Calculated properties

Q: What does GFN1-xTB (tight binding) give for SnSi3GeC5 [C2221, #20]?
A: The m_e* is 0.47 m0.

Task: estimate the r2SCAN+D3(BJ) result for Bi2Hg3S2Cl8 [C2/m, #12].
Answer: m_e* 1.44 m0

Task: estimate the PBE result for SnZn2GeO6 [R3, #146].
Answer: m_e* 0.19 m0

Q: What does PBE+D3(BJ) give for As2S3 [Pnma]?
A: The m_e* is 0.36 m0.

Q: What does PBE+D3(BJ) give for a two-dimensional crystal of 2H-tin(IV) sulfide (1 ML)?
A: The m_e* is 0.38 m0.

Task: estimate the r2SCAN result for K2O6BrCl [R3m, #160].
Answer: m_e* 0.94 m0

Q: What does PBE give for Al3Ga2AsSb4 [Imm2, #44] (remark: doubtful)?
A: The m_e* is 0.15 m0.

Q: What does SCAN give for SnHfLaNaO6 [I-4, #82] (remark: doubtful)?
A: The m_e* is 0.72 m0.

Task: estimate the PBE+D3(BJ) result for GaInSeTe [P3m1, #156].
Answer: m_e* 0.06 m0

Q: What does PBE give for Al5Ga3Sb8 [Cm, #8]?
A: The m_e* is 0.03 m0.

Q: What does PBE give for Al4Y3LaO12 [Im-3m, #229]?
A: The m_e* is 0.48 m0.

Q: What does PBEsol give for Ge2Sn3SiN8 [C2]?
A: The m_e* is 0.16 m0.

Task: estimate the GLLB-SC result for BiSbI6 [P312, #149].
Answer: m_e* 0.39 m0

Task: estimate the PBE result for GaAlP2 [Cm, #8] (remark: doubtful).
Answer: m_e* 0.25 m0

Q: What does WC give for Y2AlGaO6 [R-3]?
A: The m_e* is 1.88 m0.

Task: estimate the r2SCAN result for InAlCdTe4 [I-4, #82] (remark: doubtful).
Answer: m_e* 0.18 m0